K4Pd2SO5 (space group No. 8) was studied in DFT (PBEsol), where its enthalpy of formation equals -0.9 eV atom⁻¹.